First-principles data

r²SCAN predicts that a regular Ge-Ge bond plus H near the GeO2-on-Ge(001) interface (1.1 angstroms inside the germanium from interface 1) (remark: one site in one model; the passivant doesn't stay bonded at the defect; the defect moves or rebonds away from this site; includes a wider rearrangement of the stack; not checked against measurements) has a binding energy (positive if bound) relative to interstitial H 6.3 Å into the Ge (Fermi level at mid-gap of Ge) of 1.50 eV and a binding energy (positive if bound) relative to interstitial H 6.3 Å into the Ge (Fermi level at the CBM of Ge) of 1.56 eV.